We ran harmonic transition-state theory on RPBE//rev-vdW-DF2 on COOH* → CO2* + H* on Ru(0001) precovered with 11.8 O/nm² (lateral cell area: 1.02 nm²) and found that its log10 of the forward rate constant in s⁻¹ (200 °C) is -1.2, its log10 of the forward rate constant in s⁻¹ (300 °C) is 1.2, its log10 of the forward rate constant in s⁻¹ (400 °C) is 3.0 and its log10 of the backward rate constant in s⁻¹ (300 °C, per site at unit coverages) is -8.6.
We ran harmonic transition-state theory on optB88-vdW//rev-vdW-DF2 on the reaction cyclo[CCCHCHCHCH]* + O* → cyclo[CCCCHCHCH]* + OH* on Mo(321) (remark: the same calculation in rev-vdW-DF2 missed its lab check on barriers; the barrier may be too low, as DFT didn't follow the whole path) and found that its log10 of the forward rate constant in s⁻¹ (200 °C, per site at unit coverages) is -4.6, its log10 of the forward rate constant in s⁻¹ (300 °C, per site at unit coverages) is -1.6, its log10 of the forward rate constant in s⁻¹ (400 °C, per site at unit coverages) is 0.5 and its log10 of the backward rate constant in s⁻¹ (300 °C, per site at unit coverages) is 4.6.
When CH3CHCH2* → CH2CHCH2* + H* on Rh(111) already carrying 9.9 × 10¹⁴ CO/cm² (lateral cell area: 1.01 nm²) is calculated with harmonic transition-state theory on rev-vdW-DF2 (remark: this method missed its lab check on clean surfaces' barriers), the log10 of the forward rate constant in s⁻¹ (200 °C) is 10.6, the log10 of the forward rate constant in s⁻¹ (300 °C) is 10.9, the log10 of the forward rate constant in s⁻¹ (400 °C) is 11.2 and the log10 of the backward rate constant in s⁻¹ (300 °C, per site at unit coverages) is 8.8.
When the reaction Mo(OH)* + H* → Mo* + H2O* on Si-terminated Mo5Si3(110) is calculated with harmonic transition-state theory on r2SCAN+rVV10//rev-vdW-DF2 (remark: the same calculation in rev-vdW-DF2 missed its lab check on barriers; probably too high; only an estimate, as no saddle converged), the log10 of the forward rate constant in s⁻¹ (200 °C, per site at unit coverages) is -7.7, the log10 of the forward rate constant in s⁻¹ (300 °C, per site at unit coverages) is -3.8, the log10 of the forward rate constant in s⁻¹ (400 °C, per site at unit coverages) is -1.2 and the log10 of the backward rate constant in s⁻¹ (300 °C, per site at unit coverages) is 13.1.
We ran harmonic transition-state theory on rev-vdW-DF2 on the reaction MoO2(NH)Br2* → MoO2(NH)Br* + Br* on Mo/N-terminated β-Mo2N(001) (remark: this method missed its lab check on barriers) and found that its log10 of the forward rate constant in s⁻¹ (200 °C) is 12.5, its log10 of the forward rate constant in s⁻¹ (300 °C) is 12.6 and its log10 of the forward rate constant in s⁻¹ (400 °C) is 12.6.
When the reaction Ir(chd)* + O* → Ir(cyclo[CH2CHCHCHCHCH])* + OH* on Ir(211) (chd: 1,3-cyclohexadiene) is calculated with harmonic transition-state theory on RPBE//rev-vdW-DF2, the log10 of the forward rate constant in s⁻¹ (200 °C, per site at unit coverages) is 1.2, the log10 of the forward rate constant in s⁻¹ (300 °C, per site at unit coverages) is 3.4, the log10 of the forward rate constant in s⁻¹ (400 °C, per site at unit coverages) is 4.9 and the log10 of the backward rate constant in s⁻¹ (300 °C, per site at unit coverages) is 1.5.
When the reaction CH2CH* → C2H2* + H* on Si-terminated tetragonal WSi2(112) is calculated with harmonic transition-state theory on rev-vdW-DF2 (remark: this method missed its lab check on barriers), the log10 of the forward rate constant in s⁻¹ (200 °C) is -1.2, the log10 of the forward rate constant in s⁻¹ (300 °C) is 1.3, the log10 of the forward rate constant in s⁻¹ (400 °C) is 3.0 and the log10 of the backward rate constant in s⁻¹ (300 °C, per site at unit coverages) is 0.5.
We ran harmonic transition-state theory on optB88-vdW//rev-vdW-DF2 on Al(Me-amd)Cl* → Al(Me-amd)* + Cl* on the Al/Ni-terminated NiAl(110) surface (Me-amd: N,N'-dimethylacetamidinate) (remark: the same calculation in rev-vdW-DF2 missed its lab check on barriers) and found that its log10 of the forward rate constant in s⁻¹ (200 °C) is 7.4, its log10 of the forward rate constant in s⁻¹ (300 °C) is 8.7, its log10 of the forward rate constant in s⁻¹ (400 °C) is 9.6 and its log10 of the backward rate constant in s⁻¹ (300 °C, per site at unit coverages) is 13.1.
When the reaction AlCl3* → AlCl2* + Cl* on Al-terminated θ-CuAl2(001) precovered with 21.9 Cu per nm² (1.46 nm² cell) is calculated with harmonic transition-state theory on optB88-vdW//rev-vdW-DF2 (remark: the same calculation in rev-vdW-DF2 missed its lab check on clean surfaces' barriers; the surface itself rearranges; the layer rearranges into a lower form than its reference; an adsorbed state may be short-lived; the layer has a lower arrangement that the search missed; the barrier may be too high, as the path starts above the reactants' lowest state; the saddle has no imaginary mode on a rigid slab; counts from the reactant's rearranged layer; the top may be too high, as its layer is in a higher form than the reactant's; the layer is metastable; the saddle is mainly another motion than the bond's breaking; may be too fast, as any rise to the separated fragments isn't counted), the log10 of the forward rate constant in s⁻¹ (200 °C) is 1.3, the log10 of the forward rate constant in s⁻¹ (300 °C) is 3.3 and the log10 of the forward rate constant in s⁻¹ (400 °C) is 4.6.
When cleavage of bromine from surface-bound SiBrI3, with SiI3 and Br both staying adsorbed, on tetragonal MoSi2(112) terminated by silicon is calculated with harmonic transition-state theory on r2SCAN+rVV10//rev-vdW-DF2 (remark: the same calculation in rev-vdW-DF2 missed its lab check on barriers), the log10 of the forward rate constant in s⁻¹ (200 °C) is 9.5, the log10 of the forward rate constant in s⁻¹ (300 °C) is 10.1, the log10 of the forward rate constant in s⁻¹ (400 °C) is 10.6, the log10 of the backward rate constant in s⁻¹ (300 °C, per site at unit coverages) is -5.2 and the log10 of the reaction probability per collision from the gas (300 °C) is -0.6.
We ran harmonic transition-state theory on r2SCAN+rVV10//rev-vdW-DF2 on the reaction ring-C6* → chain-C6* on Ni/Si-terminated NiSi(111) (chain-C6: a chain of bare carbon atoms, ring-C6: a ring of bare carbon atoms) (remark: the same calculation in rev-vdW-DF2 missed its lab check on barriers; the surface itself rearranges) and found that its log10 of the forward rate constant in s⁻¹ (200 °C) is -8.1, its log10 of the forward rate constant in s⁻¹ (300 °C) is -4.2, its log10 of the forward rate constant in s⁻¹ (400 °C) is -1.4 and its log10 of the backward rate constant in s⁻¹ (300 °C) is 0.9.
When the reaction Ti(CH3)CpCl2* + H* → TiCpCl2* + CH4* on Al-terminated γ-TiAl(110) is calculated with harmonic transition-state theory on r2SCAN+rVV10//rev-vdW-DF2 (remark: the same calculation in rev-vdW-DF2 missed its lab check on barriers; the barrier may be far too high, as the path may not begin at the reactant's lowest pose; the slab's lower magnetic state isn't used), the log10 of the forward rate constant in s⁻¹ (200 °C, per site at unit coverages) is -4.2, the log10 of the forward rate constant in s⁻¹ (300 °C, per site at unit coverages) is -1.1 and the log10 of the forward rate constant in s⁻¹ (400 °C, per site at unit coverages) is 1.1.